compound; space group; case; method; remark; result
ZrNb3Si4; Pm; -; PET-MAD-S 1.6 (machine-learned potential); -; ΔHf -0.74 eV/atom
InB5N6; P-62m; under 2 GPa; r2SCAN+D3(BJ); -; computed min. direct gap 2.642 eV
O3-type sodium chromium disulfide; -; -; DFT (PBE); doubtful; electron effective mass m* 0.52 mₑ
ordered In0.4Ga0.6Sb; R3m; -; SevenNet-l3i5 (machine-learned potential); -; second-order elastic constant C44 13.02 GPa
Mn2Cu3Ni3; P-4m2; -; DFT-LDA; -; average volume per atom 10.8 Å³ per atom
HfZr2SiO8; Cm; -; DFT (PBEsol); -; electron effective mass m* 0.94 mₑ
LaTiO2S; P4/mmm; under 2 GPa; DFT (PBE); -; relative change in volume ΔV/V0 -1.501 %
Al6PAs4Sb; R3; -; PET-OMAD-S (machine-learned potential); -; bulk modulus K 66 GPa
ordered GaSb0.75P0.25; P-43m; -; DFT (PBE); -; lowest ω_opt(Γ) (< 0 if imaginary) 60.83 cm⁻¹
MgCdSn2O6; Pmn21; -; DFT (PBEsol); doubtful; direction-averaged hole mass mh (harmonic mean) 2.704 mₑ
GeSi2O6; C222; at 3 GPa; HSE06 hybrid DFT; -; computed VBM–CBM gap 6.67 eV
chalcopyrite LiInTe2; I-42d; -; DFT (PBEsol); -; electron effective mass m* 0.19 mₑ
ordered In0.4Ga0.6As; R3m; -; DFT-LDA; -; average volume per atom 24.4 Å³ per atom
Nb2CN; R-3m; +1.6% uniaxial strain along [0001]; r2SCAN meta-GGA; -; "N(E) within ~0.2 eV of EF 0.283 states/eV per atom; average vF 7.742 10⁵ m/s; strain energy per atom 3.818 meV atom⁻¹; σ_uniaxial (tensile > 0) 6.748 GPa"
RbCuMnN2; P-4m2; -; vdW-DF-cx; -; "N(E) within ~0.2 eV of EF 0.454 states/eV per atom; degree of spin polarisation around EF 59.04 %; max. atomic spin moment ms 2.873 μ_B"
Ti2Ru4NiAl3; P4mm; -; LAK; doubtful: the k-mesh, or the interpolation on it, may be too coarse; N(E) within ~0.2 eV of EF 0.418 states/eV per atom
GeSc2Sb2Te7; P3m1; -; DFT-LDA; doubtful: the gap is so narrow that the bands may be inverted; direction-averaged hole mass mh (harmonic mean) 0.206 mₑ
monoclinic ZrO2; P21/c; -1.6% biaxial strain in the (010) plane; DFT (PBEsol); doubtful; electron effective mass m* 1.22 mₑ
PtPd2NiGe2; P-4m2; -; MACE-MPA-0 (machine-learned potential); -; ΔHf -0.46 eV/atom
GaAlO3; Pm-3m; -; r2SCAN meta-GGA; -; average volume per atom 9.5 Å³ per atom
δ-AuSn; P63/mmc; +2% biaxial strain in the (10-10) plane; r2SCAN meta-GGA; -; "N(E) within ~0.2 eV of EF 0.317 states/eV per atom; average vF 11.69 10⁵ m/s; average in-plane stress (tensile positive) 1.546 GPa"
bismuth sulfobromide; -; two-dimensional (2D) nanosheet; MS2; -; electron affinity (EA) 5.01 eV
FePtAs; P-62m; -1.2% (0001) biaxial strain; PET-OMat-S (machine-learned potential); -; average volume per atom 14.7 Å³ per atom
Al6TeSe3S2; -; two-dimensional (2D) nanosheet, in the Ga6TeSe3S2 lattice; r2SCAN meta-GGA; doubtful; valence band maximum below the vacuum level 6.05 eV
Hf3SSe5; R3; +1% (0001) biaxial strain; PET-OMat-S+D3(BJ) (machine-learned potential); -; average volume per atom 24.2 Å³ per atom
Ge2Ga2Se5; P-3m1; under 6 GPa; DFT-LDA; -; N(E) within ~0.2 eV of EF 0.205 states/eV per atom
IrCo2Ni; P3m1; +1% uniaxial strain along [1-100]; DFT (PBE); -; average volume per atom 12.2 Å³ per atom
LuAl3O6; R3; +1.5% (11-20) biaxial strain; DFT (PBEsol); -; computed min. direct gap 4.699 eV
Hg3S2Se; P-3m1; -; MS2; doubtful: it includes the strain energy of another functional's geometry; ΔHf 0.01 eV/atom
Fe3TlSe3; P63/m; spin-paired calculation; optB86b-vdW; -; N(E) within ~0.4 eV of EF 1.319 states/eV per atom
Fe2CoPd2; I4mm; -; PET-OMat-S (machine-learned potential); -; second-order elastic constant C44 93.83 GPa
cubic potassium borohydride; F-43m; +1% strain applied along the [110] axis; GW (G0W0 from PBE); -; computed min. direct gap 9.585 eV